| crystal | symmetry | theory | mean Mo spin moment together with the spin it induces in its surroundings [μ_B] |
|---|---|---|---|
| potassium silver molybdenum chloride (KAg2MoCl8) | #2 | r2SCAN meta-GGA | 1 |